Computed values

| Formula | Symmetry | Theory | Orbital-resolved DOS at E_F for La 5d (eV⁻¹ per La atom) | Orbital-resolved DOS at E_F for La 4f (eV⁻¹ per La atom) | Orbital-resolved DOS at E_F for Sc 3d (eV⁻¹ per Sc atom) | Orbital-resolved DOS at E_F for In 5s (eV⁻¹ per In atom) | Orbital-resolved DOS at E_F for In 5p (eV⁻¹ per In atom) |
|---|---|---|---|---|---|---|---|
| LaScIn2 | Fm-3m | r²SCAN | 0.56 | 0.11 | 0.86 | 0.057 | 0.23 |